Simulation summary

HSE predicts that wurtzite AlN with compensating vacancies on 4.17% of the cation sites and compensating vacancies on 4.17% of the N sites (stress-free, Al46N46 cell) (remark: the same calculation in r2SCAN+rVV10 missed its lab check) has an in-plane optical dielectric constant (perpendicular to c) of 4.07 and an electronic dielectric constant along [0001] of 4.20.
GGA-PBEsol predicts that AlN (wurtzite), Sr content 4.17% and Hf content 4.17% of cation sites (zero pressure, one Al₄₄Sr₂Hf₂N₄₈ SQS) (remark: the same calculation in r2SCAN+rVV10 missed its lab check) has an in-plane optical dielectric constant (perpendicular to c) of 4.84 and an electronic dielectric constant along [0001] of 5.07.
r²SCAN predicts that Be-doped wurtzite ZnO with Be on 8.33% of cation sites ((0001)-oriented film at -3% biaxial strain, single Zn₄₄Be₄O₄₈ special quasirandom structure) (remark: the same calculation in r2SCAN+rVV10 missed its lab check) has an in-plane optical dielectric constant (perpendicular to c) of 4.10 and an electronic dielectric constant along [0001] of 4.33.
HSE gives wurtzite Al₀.₇₅Sc₀.₂₅N with Hf on 2.08% of the cation sites and C on 2.08% of the anion sites (zero pressure, one Al₃₅Sc₁₂HfCN₄₇ SQS) (remark: the same calculation in r2SCAN+rVV10 missed its lab check) an in-plane optical dielectric constant (perpendicular to c) of 4.69 and an electronic dielectric constant along [0001] of 4.96.
DFT-LDA gives wurtzite Al₀.₇₅Sc₀.₂₅N with Si on 2.08% of the cation sites and C on 2.08% of the anion sites (zero pressure, one Al₃₅Sc₁₂SiCN₄₇ SQS) (remark: the same calculation in r2SCAN+rVV10 missed its lab check) an in-plane optical dielectric constant (perpendicular to c) of 5.21 and an electronic dielectric constant along [0001] of 5.50.
DFT-LDA predicts that wurtzite-phase Al₀.₈₃Sc₀.₁₇N in which 2.08% vacancies on the cation sublattice are compensated by 2.08% vacancies on the nitrogen sublattice (zero pressure, one Al₃₉Sc₈N₄₇ SQS) (remark: the same calculation in r2SCAN+rVV10 missed its lab check) has an in-plane optical dielectric constant (perpendicular to c) of 5.06 and an electronic dielectric constant along [0001] of 5.30.
DFT-LDA gives AlN (wurtzite), Ca content 8.33% and Zr content 8.33% of cation sites ((0001)-oriented film at -2% biaxial strain, single Al₄₀Ca₄Zr₄N₄₈ special quasirandom structure) (remark: the same calculation in r2SCAN+rVV10 missed its lab check) an in-plane optical dielectric constant (perpendicular to c) of 5.03 and an electronic dielectric constant along [0001] of 5.29.
GGA-PBEsol predicts that wurtzite GaN with Sb on 8.33% of the cation sites (stress-free, one quasi-random Ga44Sb4N48 cell) (remark: the same calculation in r2SCAN+rVV10 missed its lab check; the gap is narrow, which makes responses unsure) has an in-plane optical dielectric constant (perpendicular to c) of 6.80 and an electronic dielectric constant along [0001] of 7.16.
r²SCAN gives GaN (wurtzite), Mg content 16.7% and Zr content 16.7% of cation sites ((0001)-oriented film at 0% biaxial strain, single Ga₃₂Mg₈Zr₈N₄₈ special quasirandom structure) (remark: the same calculation in r2SCAN+rVV10 missed its lab check) an in-plane optical dielectric constant (perpendicular to c) of 5.72 and an electronic dielectric constant along [0001] of 5.89.
HSE predicts that hexagonal wurtzite AlN containing indium on 25% of cation sites, arranged as whole columns along [0001] (no external stress, supercell composition Al₃₆In₁₂N₄₈) (remark: the same calculation in r2SCAN+rVV10 missed its lab check) has an in-plane optical dielectric constant (perpendicular to c) of 4.64 and an electronic dielectric constant along [0001] of 4.82.
GGA-PBEsol predicts that Er-doped wurtzite GaN with Er on 8.33% of cation sites (zero pressure, one Ga₄₄Er₄N₄₈ SQS) (remark: the same calculation in r2SCAN+rVV10 missed its lab check) has an in-plane optical dielectric constant (perpendicular to c) of 6.05 and an electronic dielectric constant along [0001] of 6.23.
DFT-LDA predicts that wurtzite GaN with Mg on 6.25% of the cation sites and compensating vacancies on 2.08% of the N sites (zero pressure, one Ga₄₅Mg₃N₄₇ SQS) (remark: the same calculation in r2SCAN+rVV10 missed its lab check) has an in-plane optical dielectric constant (perpendicular to c) of 5.90 and an electronic dielectric constant along [0001] of 6.16.
HSE predicts that hexagonal wurtzite AlN containing scandium on 33.3% of cation sites, arranged as whole columns along [0001] (no external stress, supercell composition Al₃₂Sc₁₆N₄₈) (remark: the same calculation in r2SCAN+rVV10 missed its lab check) has an in-plane optical dielectric constant (perpendicular to c) of 4.75 and an electronic dielectric constant along [0001] of 4.92.
HSE predicts that B-doped wurtzite Al₀.₇₅Sc₀.₂₅N with B on 8.33% of cation sites (zero pressure, one Al₃₂Sc₁₂B₄N₄₈ SQS) (remark: the same calculation in r2SCAN+rVV10 missed its lab check) has an in-plane optical dielectric constant (perpendicular to c) of 4.66 and an electronic dielectric constant along [0001] of 4.85.
HSE predicts that Lu-doped wurtzite GaN with Lu on 25% of cation sites (zero pressure, one Ga₃₆Lu₁₂N₄₈ SQS) (remark: the same calculation in r2SCAN+rVV10 missed its lab check) has an in-plane optical dielectric constant (perpendicular to c) of 5.36 and an electronic dielectric constant along [0001] of 5.48.
r2SCAN+rVV10 predicts that Gd-doped wurtzite GaN with Gd on 16.7% of cation sites ((0001)-oriented film at -1% biaxial strain, single Ga₄₀Gd₈N₄₈ special quasirandom structure) (remark: this method missed its lab check) has an in-plane optical dielectric constant (perpendicular to c) of 5.84 and an electronic dielectric constant along [0001] of 5.99.
r2SCAN+rVV10 predicts that Sc-doped wurtzite AlN with Sc on 4.17% of cation sites (zero pressure, one Al₄₆Sc₂N₄₈ SQS) (remark: this method missed its lab check) has an in-plane optical dielectric constant (perpendicular to c) of 4.29 and an electronic dielectric constant along [0001] of 4.49.
DFT-LDA predicts that AlN (wurtzite), Mg content 8.33% and Hf content 8.33% of cation sites (zero pressure, one Al₄₀Mg₄Hf₄N₄₈ SQS) (remark: the same calculation in r2SCAN+rVV10 missed its lab check) has an in-plane optical dielectric constant (perpendicular to c) of 4.81 and an electronic dielectric constant along [0001] of 5.10.
DFT-LDA predicts that wurtzite Zn₀.₆₇Mg₀.₃₃O with Na on 4.17% of the cation sites and compensating vacancies on 2.08% of the O sites (zero pressure, one Zn₃₀Mg₁₆Na₂O₄₇ SQS) (remark: the same calculation in r2SCAN+rVV10 missed its lab check) has an in-plane optical dielectric constant (perpendicular to c) of 3.95 and an electronic dielectric constant along [0001] of 4.04.
GGA-PBEsol predicts that wz-AlN with O impurities on 6.25% of anion lattice sites, compensated by vacancies on 2.08% of cation lattice sites ((0001) film, biaxial misfit strain -1%, Al₄₇N₄₅O₃ computational cell) (remark: the same calculation in r2SCAN+rVV10 missed its lab check) has an in-plane optical dielectric constant (perpendicular to c) of 4.40 and an electronic dielectric constant along [0001] of 4.63.
DFT-LDA gives wurtzite Al0.83Sc0.17N with Gd on 4.17% of the cation sites (stress-free, one quasi-random Al38Sc8Gd2N48 cell) (remark: the same calculation in r2SCAN+rVV10 missed its lab check) an in-plane optical dielectric constant (perpendicular to c) of 5.13 and an electronic dielectric constant along [0001] of 5.31.
r2SCAN+rVV10 gives wurtzite Al0.83Sc0.17N with Gd on 8.33% of the cation sites (stress-free, one quasi-random Al36Sc8Gd4N48 cell) (remark: this method missed its lab check) an in-plane optical dielectric constant (perpendicular to c) of 4.92 and an electronic dielectric constant along [0001] of 5.10.
DFT-LDA predicts that AlN (wurtzite), Ca content 4.17% and V content 2.08% of cation sites (zero pressure, one Al₄₅Ca₂VN₄₈ SQS) (remark: the same calculation in r2SCAN+rVV10 missed its lab check) has an in-plane optical dielectric constant (perpendicular to c) of 4.76 and an electronic dielectric constant along [0001] of 5.04.
r²SCAN predicts that Lu-doped wurtzite GaN with Lu on 50% of cation sites (zero pressure, one Ga₂₄Lu₂₄N₄₈ SQS) (remark: the same calculation in r2SCAN+rVV10 missed its lab check) has an in-plane optical dielectric constant (perpendicular to c) of 5.85 and an electronic dielectric constant along [0001] of 6.07.